DFT results

Task: estimate the r²SCAN result for a near-interface Si dangling bond with three C neighbours in SiO2 on the polar 4H-SiC surfaces (0.8 Å into the 4H-SiC from interface 1, the Si face, (0001), of 4H-SiC against SiO2, total charge 0, reaction: Si• + H2S → Si-SH + H) (remark: one path at one site in one model; more than one step, with one saddle converged; not checked against measurements).
Answer: energy of the transition state relative to the neutral dangling bond alone and H2S in the gas 2.22 eV